Computed values

Task: estimate the DFT (r2SCAN) result for Mg6Te5Se (C2/m) (remark: doubtful).
Answer: hole mass (harmonic mean over directions) 0.350 m_e

Task: estimate the DFT (r2SCAN) result for tetragonal LiSr₂AuO₄ (P4/mmm, No. 123) (-2% (001) biaxial strain).
Answer: hole mass (harmonic mean over directions) 1.307 m_e, energy relative to the unstrained cell 11.10 meV/atom and mean in-plane stress, positive in tension -6.291 GPa

Task: estimate the DFT-PBEsol result for monoclinic Ba₂SrTi₃O₉ (Cm, No. 8) (sheared by +3% between the [001] and [100] axes) (remark: doubtful).
Answer: hole mass (harmonic mean over directions) 1.333 m_e

Task: estimate the DFT-PBEsol result for triclinic Ag₃AuHg₂O₈ (P1̄, No. 2) (uniaxial strain ∥ [100]: +1%).
Answer: hole mass (harmonic mean over directions) 2.846 m_e, energy relative to the unstrained cell 0.306 meV/atom and uniaxial stress, positive in tension 0.900 GPa

Task: estimate the rVV10 result for monoclinic C₄MnNS₅ (C2/c, No. 15) (external pressure of 2 GPa).
Answer: hole mass (harmonic mean over directions) 1.190 m_e

Q: What does DFT-PBEsol give for InAl4AsPSb3 (Cm) (remark: doubtful)?
A: The hole mass (harmonic mean over directions) is 0.178 m_e.

Task: estimate the mTASK result for hexagonal NaPbSb (P6₃mc, No. 186).
Answer: hole mass (harmonic mean over directions) 0.290 m_e

Q: What does rMS-RPBEl give for tetragonal Sr₂TeSe₂ (I4/mmm, No. 139) (external pressure of 4 GPa)?
A: The hole mass (harmonic mean over directions) is 0.528 m_e.

Q: What does DFT (LDA) give for CdZnSe2 (P3m1)?
A: The hole mass (harmonic mean over directions) is 0.250 m_e.

Q: What does rVV10 give for C10H8N2 (P21/c) (at 1.5 GPa) (remark: doubtful)?
A: The hole mass (harmonic mean over directions) is 2.904 m_e.

Task: estimate the DFT (r2SCAN) result for triclinic Cd₂SiGeP₃Sb (P1, No. 1).
Answer: hole mass (harmonic mean over directions) 0.186 m_e

Task: estimate the mBJ result for rhombohedral ordered Sc₀.₂₅Al₀.₇₅N (R3m, No. 160) (-1.5% (112̄0) biaxial strain) (remark: doubtful).
Answer: hole mass (harmonic mean over directions) 1.152 m_e